First-principles data

| crystal | case | theory | interatomic distance between the newly bonded O and H atoms in the product [angstrom] |
|---|---|---|---|
| bare α-quartz SiO2(0001), closed by siloxane bridges | etch step (*O)SiF3 + H2O(g) → *OH + SiF3(OH)(g) (H2O breaking the last Si-O back bond; once the site has reacted with 3 HF), 1.44 nm² cell | r²SCAN+rVV10 | 0.97 |